Computed values

## a Si dangling bond (backed by three Si) near the interface of Al2O3 on Si(001), 0.5 Å into the Si from interface 2, the lower (001) face of Si against Al2O3, total charge 0, reaction: Si-H + H2O → Si-OH + H2
HISS results
remark: one path at one site in one model; not checked against measurements
transition-state energy relative to the isolated neutral passivated site and gas-phase H2O: 1.83 eV
final-state energy relative to the isolated neutral passivated site and gas-phase H2O: -0.51 eV